formula & space group & case & method & remark & result \\
\hline
diamond-cubic Ge & Fd-3m & Fe on Ge's site, net spin 2 μB at charge 0 and 3 μB at charge -1, in a metastable form at charge -1 & r²SCAN & the spin is unsure; may be a broken-symmetry spin state; a lower electronic state was found; depends on the cell's size; such values missed their lab check & 0 K emission peak width (FWHM) for capture of a VBM hole by the -1 charge state 0.05 eV \\
reaction TiI* → Ti* + I* on Si-terminated TiSi(210) (axes b < c < a) & - & - & rev-vdW-DF2 & this method puts whole depositions too far uphill & ΔE of reaction with adsorbates at infinite separation 1.01 eV \\
5-layer stack of WS2 in AbA CaC BcB AbA BaB stacking & - & stacking written from the bottom layer up, anion sites capitalized & rev-vdW-DF2 & not checked against measurements & lattice constant set equal to that of the freestanding monolayer 3.170 angstrom; E$_b$ per interface 22.63 meV/Å²; potential step ΔV (upper minus lower vacuum) 183.4 mV; out-of-plane polarization P_2D (positive upward) 1.624 pC/m \\
aqueous Ge–Ge bond scission in the Ge model cluster Ge(GeH$_3$)(OH)$_2$–GeH$_3$ by NH$_3$ & - & with 3 extra water molecules treated explicitly, 1 mol L⁻¹ etchant, direct pathway involving no adduct & ωB97M-V/SMD//B3LYP-D4 & this method missed its lab check; ωB97M-V's barriers for Ge and SiGe are far above those from measured etch rates & ΔE‡_elec(gas) contribution to ΔG‡ (25 °C) 137.9 kJ mol⁻¹; continuum solvation contribution to ΔG‡ at 25 °C -49.4 kJ mol⁻¹; ZPE correction to the activation free energy at 25 °C -7.7 kJ mol⁻¹; thermal enthalpy term in the activation free energy at 25 °C -0.2 kJ mol⁻¹; −TΔS‡ at 25 °C 51.1 kJ mol⁻¹ \\
GaInO$_4$Zn & P2/m & F-F pair ($\mathrm{F_{i}}$–$\mathrm{F_{i}}$), Ga and Zn ordered in rows, charge -1, spin 1/2, about Cs symmetry, nucleus: O with 2 Ga at 1.91 Å and 1 Zn at 2.24 Å, part of the defect and with the most spin & PBEsol on HSE06 geometries & this charge is never the stable one & isotropic hyperfine interaction with the oxygen-17 nucleus -24.5 MHz; anisotropic ¹⁷O hyperfine coupling constant b (A∥ = a + 2b) -90.3 MHz; C$_Q$(¹⁷O) -9.55 MHz; spin density integrated over the atom's Voronoi cell 0.596 electrons \\
interstitial B at the Σ9 (114)[1-10] symmetric tilt grain boundary in bcc Mo & - & one B atom per 0.21 nm² of boundary, pulled along its normal at 0 K with the lateral lattice held, 36-site bicrystal 4.5 Å across at its narrowest with boundaries 14 Å apart, strain counted from the clean bicrystal's length, tension positive & RPBE & - & tensile stress at 0% strain -5.5 GPa; tensile stress at 3% strain 6.0 GPa; tensile stress at 6% strain 15.3 GPa; tensile stress at 9% strain 22.6 GPa; tensile stress at 12% strain 28.0 GPa; tensile stress at 15% strain 31.8 GPa \\
Si & - & Sn-In pair ($\mathrm{Sn_{Si}}$–$\mathrm{In_{Si}}$), charge 0, spin 1/2, about C3v symmetry, nucleus: In with 3 Si at 2.51 Å and 1 Sn at 2.80 Å, part of the defect, 2.8 Å from the atom with the most spin & r²SCAN on HSE06 geometries & the isotropic part lacks core polarization; in a test radical the isotropic part was over 25% off the all-electron value & A$_{iso}$(¹¹⁵In) -87.5 MHz; axial component of the ¹¹⁵In hyperfine tensor, (A∥ − a$_{iso}$)/2 72.2 MHz \\
dual cation-doped m-HfO$_2$ (P21/c) with Gd on 3.12% and Sc on 3.12% of cation sites and charge-compensating vacancies on 1.56% of O sites & - & zero pressure, one Hf$_{30}$GdScO$_{63}$ SQS & GGA-PBEsol & not checked against measurements & ⟨ε$_∞$⟩ 4.90 \\